First-principles data

LaBaSbSe (space group No. 216) | r²SCAN | m*_DOS,e: 0.71 m_0 | m*e along the lightest axis: 0.36 m_0 | largest principal value of the conduction-band effective mass tensor: 0.36 m_0 | CB to CB+1 separation ΔE at the CBM k-point: 0.00 eV | density of states effective mass of holes mdh: 1.65 m_0 | hole effective mass in the lightest direction: 0.86 m_0
ScCuSrSe3 (space group No. 63) | r²SCAN | m*_DOS,e: 0.86 m_0 | m*e along the lightest axis: 0.43 m_0 | largest principal value of the conduction-band effective mass tensor: 1.43 m_0 | CB to CB+1 separation ΔE at the CBM k-point: 0.37 eV | density of states effective mass of holes mdh: 0.76 m_0 | hole effective mass in the lightest direction: 0.31 m_0
gamma-lithium metaborate | r²SCAN | m*_DOS,e: 0.537 m_0 | m*e along the lightest axis: 0.465 m_0 | largest principal value of the conduction-band effective mass tensor: 0.58 m_0 | CB to CB+1 separation ΔE at the CBM k-point: 1.03 eV | density of states effective mass of holes mdh: 4.676 m_0 | hole effective mass in the lightest direction: 1.616 m_0
HfSBr2 (space group No. 71) | r2SCAN+rVV10 | m*_DOS,e: 1.13 m_0 | m*e along the lightest axis: 0.31 m_0 | largest principal value of the conduction-band effective mass tensor: 4.70 m_0 | CB to CB+1 separation ΔE at the CBM k-point: 0.98 eV | density of states effective mass of holes mdh: 1.88 m_0 | hole effective mass in the lightest direction: 0.29 m_0